Simulation summary

bare Mo(110), band of the skeletal bend at CH bonded to two C and Ru (mixed with the bend of CH bonded to two C and Ru; skeletal bend at Ru bonded to five C and four Mo; the higher in wavenumber of 2 such; 2 modes per cell) at the reacting site after the step RuCp2 → Ru(C5H5)* + C5H5*, 1.1 nm² cell / r2SCAN+rVV10 (remark: such values missed their lab check in r2SCAN+rVV10; the product may have lower forms) / intensity-weighted centroid of the harmonic frequencies: 837 cm-1
Ir(111) (clean), band of the antisymmetric Ru-O stretch of O bonded to Ir and Ru (one mode per cell) at the reacting site after the step RuO4 → RuO3* + O*, computational cell 1.0 nm² in area / r2SCAN+rVV10 (remark: such values missed their lab check in r2SCAN+rVV10; the product may have lower forms) / band position (harmonic approximation): 667 cm-1